Calculations on Pt on Sb's site in orthorhombic Sb2Se3 (Pnma) (on the 4c site with 6 Se neighbours at a mean 2.95 Å) with HSE06 (remark: a further charge may be stable) yield a highest stable charge of 3 e. Calculations on the (Ca_Al + Ca_Al) complex in AlN (charge 0, spin 1, about C1 symmetry) with r²SCAN on HSE06 geometries yield a net spin on all the Al atoms of -0.01 electrons, a net spin on all the Ca atoms of 0.10 electrons and a net spin on all the N atoms of 1.91 electrons. With r²SCAN+rVV10, we obtain for GaN(10-10) with 6.1 × 10¹⁴ HF cm⁻² adsorbed, terminated by one F on each top Ga and one H on each top N (0.99 nm² cell) (remark: a rebuilt layer, which a real surface needn't reach) a mean Bader charge before the modification (surface Ga bonded to 1 F of the added atoms) of 1.80 e, a mean Bader charge after the modification (surface Ga bonded to 1 F of the added atoms) of 1.90 e, a mean length of the intact back bonds to N before the modification (surface Ga bonded to 1 F of the added atoms) of 1.939 Å and a mean length of the intact back bonds to N after the modification (surface Ga bonded to 1 F of the added atoms) of 2.002 Å. With RPBE//rev-vdW-DF2, we obtain for NH3 on Mo(110) in the presence of preadsorbed EtCp (2.3 ligands/nm²) (1.75 nm² cell) (remark: the same calculation in rev-vdW-DF2 missed its lab check on clean surfaces; the clean surface's cell may differ in width) a change in adsorption energy from the clean surface (positive if weaker) of 0.87 eV. With PBEsol on rescaled r²SCAN geometries, we obtain for the He_i defect in WN (Pm-3m) (most stable site, He next to 6 N, He taken from He gas) (remark: not checked against measurements) a solution energy (without zero-point energy) of 1.38 eV and a solution energy (with zero-point energy from r2SCAN) of 1.51 eV. With PBEsol on HSE06 geometries, we obtain for the (Zr_Al + Ge_Al) complex in sapphire (Al2O3) (charge -1, spin 1/2, about C3 symmetry) a net spin on all the Al atoms of 0.03 electrons, a net spin on all the Ge atoms of 0.38 electrons, a net spin on all the O atoms of 0.40 electrons and a net spin on all the Zr atoms of 0.19 electrons. Calculations on Sn-substituted Pca2₁ HfO2, 6.25% of cation sites ((001) film at -2% biaxial strain, one quasi-random Hf30Sn2O64 cell, uniform polarization reversal with oxygen crossing the cation planes, through Pbcm) with r²SCAN+rVV10 (remark: not checked against measurements) yield a switching barrier of 143.8 meV per formula unit, an energy of the reversed state relative to the start, with the dopants left in place of 0.2 meV per formula unit and a spontaneous polarization (half the charge switched along c) of 67.8 μC/cm². Calculations on a Ga atom (in CH4GaO; bonded to O and C, and to 2 O of the surface) of the adsorbed product of the step O-GaMe2* + H2O → O-GaMe(OH)* + CH4 (earlier: GaMe3 binds at O-H and loses Me as CH4) on hydroxylated bixbyite In2O3(111), with 3.4 bridging OH per nm² (coverage 0.56 per nm²) with r²SCAN on r²SCAN+rVV10 geometries (remark: the product may have lower forms) yield a Bader charge of Ga (ground state) of 1.66 e, a Bader charge of Ga (with the core hole, counting its charge) of 2.03 e and an adsorbate's gain of Bader electrons with the core hole (which overstates the charge transfer) of 0.30.